Simulation summary

When an O atom (bonded to 2 In and 2 Ga; 3.31 Å from the defect) at an O vacancy (charge 0; the missing O was bonded to 2 In, 1 Ga and 1 Zn; nearest metals In at 2.1 Å, Zn at 2.2 Å, In at 2.3 Å, Ga at 2.4 Å and Zn at 3.3 Å) in amorphous InGaZnO4 is calculated with LAK on r2SCAN geometries (remark: such values missed their lab check; a learned potential made the glass), the quadrupole coupling C_Q of ¹⁷O is -2.75 MHz.